When the recoil ejection of OH from the surface of amorphous SiO2 with 2.1 OSiMe3 and 2.1 OH per nm² (kick along the outward normal to the group OH as a whole, which has 1 O-Si bond to the surface and whose O lies 4.09 Å below the highest atom, 1.45 nm² cell at 0 K) is calculated with r2SCAN molecular dynamics (remark: not checked against measurements; a learned potential made the glass), the kinetic energy left in the outward centre-of-mass motion of OH once free of the surface, estimated for a recoil of 8.788 eV is 0.51 eV.
When a Sn_Ga-H_i pair in wurtzite gallium(III) nitride (P6_3mc) (ground-state configuration in each charge state) is calculated with DFT-HSE06 (remark: the pair may not be bound; not checked against measurements), the E_f(strained) − E_f(unstrained) for q = +2 at EF = E_VBM, hydrostatic ΔV/V0 = -1.5% is 210 meV, the E_f(strained) − E_f(unstrained) for q = +2 at EF = E_VBM, hydrostatic ΔV/V0 = +1.5% is -205 meV, the E_form(ε_biax = -2%) − E_form(ε_biax = 0), (001) plane, q = +2, EF = EV is 532 meV, the E_form(ε_biax = +2%) − E_form(ε_biax = 0), (001) plane, q = +2, EF = EV is -255 meV, the strain-induced shift in formation energy for the lowest-energy defect orientation, uniaxial stress along [100], -1% strain, q = +2, EF = E_VBM is 142 meV and the strain-induced shift in formation energy for the lowest-energy defect orientation, uniaxial stress along [100], +1% strain, q = +2, EF = E_VBM is -47 meV.
We ran LAK on r2SCAN geometries on an O atom (bonded to 2 In and 2 Zn; 3.61 Å from the defect) at interstitial H (charge +1; as a hydroxyl; nearest metals In at 2.6 Å, Zn at 2.6 Å, In at 2.6 Å, In at 2.7 Å and In at 3.2 Å) in amorphous In-Zn-O with In:Zn = 1:1 (remark: such values missed their lab check; a learned potential made the glass) and found that its NQCC C_Q for ¹⁷O is 2.75 MHz.
We ran ωB97M-V/SMD//B3LYP-D4 with 12 explicit outer waters on [Ti(C3H2O4)2(OH)2]2− in water (octahedral, singlet, ligand bound by 4 carboxyl O; ligand, in any protonation state: malonate) and found that its sum of IAO charges on the outer-shell water molecules is -0.39 e.
When a surface Ru atom (bonded to 9 Ru, and to Cl and Al of the adsorbate; level with the adsorbate-free surface's top heavy atom; one of 2 alike) beside intact adsorbed AlMeCl2 on pristine ruthenium (0001) substrate (adsorption density 0.99 nm⁻²) is calculated with r2SCAN on r2SCAN+rVV10 geometries (remark: at best metastable, as a reacted form is lower), the ground-state QTAIM charge of Ru is 0.03 e and the q_Bader(Ru) with the core hole (hole charge included) is -0.24 e.
When the reaction MoCp2Cl2* → MoCpCl2* + (Cp)* on Mo(110) precovered with 9.1 NH per nm² (simulation cell of 1.75 nm² in the surface plane) is calculated with RPBE//rev-vdW-DF2 (remark: the layer rearranges into a higher form than its reference, and a lower one may exist; an adsorbed state may be short-lived; the layer has a lower arrangement that the search missed; only an estimate, as no saddle converged; the reactant is unbound in this method, so this means little), the intrinsic activation energy of the surface step, from the adsorbed reactant is 1.20 eV.
When a Sn_Ga-V_As pair in cubic gallium(III) arsenide (net spin moment: 1 μB for charge +1, 0 μB for charge 0, metastable defect configuration for charge +1) is calculated with DD-r2SCAN (remark: one charge is never the lowest (negative U); one vibration describes it poorly; such values missed their lab check), the Huang–Rhys factor S for relaxation in charge state +1 from the geometry of charge state 0 is 48, the 1D effective phonon energy ħΩ, charge +1, +1/0 CCD is 9 meV, the Huang–Rhys factor S for relaxation in charge state 0 from the geometry of charge state +1 is 44, the 1D effective phonon energy ħΩ, charge 0, +1/0 CCD is 14 meV and the emission FWHM at 0 K for electron capture in charge state +1 is 0.09 eV.
We ran spin-polarized r2SCAN+rVV10 on geometries relaxed without spin on a polar Pca2_1 Hf0.5Zr0.5O2(001) slab between the Ta faces of two TaN(111) electrodes shorted together (8 cation planes thick, ordered alloy, rock-salt TaN strained to fit the film, abrupt single-domain model, polarization counted from cubic fluorite, with 1/2 O removed and 1/2 F added for each outermost cation at its top interface, at the bottom electrode) (remark: the same calculation in r2SCAN+rVV10 missed its lab check; an electrode reconstructed; includes any change in the interface's bonding) and found that its electron barrier change ΔΦn upon polarization switching (away from the electrode minus toward it) is -0.90 eV.